r2SCAN gives GaAl4NAs4 (space group Imm2, no. 44) a computed bandgap of 0.2 eV.
LDA predicts that W4Ir3RhCo2 (space group C2, no. 5) (remark: doubtful) has a DOS near EF (about ±0.2 eV) of 0.904 states/eV per atom.
MGGAC predicts that ReFeGe (space group P6_3/mmc, no. 194) (on the lattice of MnFeGe) has a magnetic moment of 1.0 μB/atom.
r2SCAN gives Ba2AsTaO6 (space group Fm-3m, no. 225) a formation energy per atom of -2.7 eV/atom.
OFR2 predicts that Hf2Ni2Au (space group P4/mbm, no. 127) has a DOS near EF (about ±0.2 eV) of 0.541 states/eV per atom.
HSE06 gives coesite (silica) (+0.8% biaxial strain in the (010) plane) a lattice parameter along the a axis of 7.250 Å, a unit-cell parameter b of 12.37 Å, a cell length c of 7.236 Å, a mass per unit volume of 2.837 g/cm^3, a mean nearest-neighbor separation of 1.613 Å and a shortest Si–neighbor distance in the first coordination shell of 1.605 Å. Experiment gives SiO2 (coesite, C2/c) a = 7.143, c = 12.36 Å (296 K, monoclinic setting with gamma = 120 deg, X-ray diffraction, on the paper's own axes). Experiment gives unstrained SiO2 (moganite (lutecite), monoclinic, C2/c) a density of 2.617 g/cm³ (calculated from X-ray cell).
PBEsol+DMFT gives Fe6Si (space group R-3m, no. 166) (at 5 GPa) a largest local d moment surviving at long times in the paramagnet of 2.010 Bohr magnetons and a maximum instantaneous local moment of a d shell of 2.417 Bohr magnetons.
PBEsol gives Rh4NiCu5 (space group P3m1) (+0.5% biaxial strain in the (0001) plane) (remark: doubtful) a magnetic moment of 0.1 μB/atom.